First-principles data

LDA predicts that polar orthorhombic (Pca21) ZrO2 with Sn on 6.25% of the cation sites ((111) film at -2% biaxial strain, one quasi-random Zr30Sn2O64 cell, uniform polarization reversal with oxygen crossing the cation planes, through Pbcm) (remark: the same calculation in r2SCAN+rVV10 missed its lab check; real films switch at far lower fields) has an intrinsic coercive field from the path's steepest slope (forward) of 12.9 MV/cm and an intrinsic coercive field from the path's steepest slope (backward) of 13.0 MV/cm.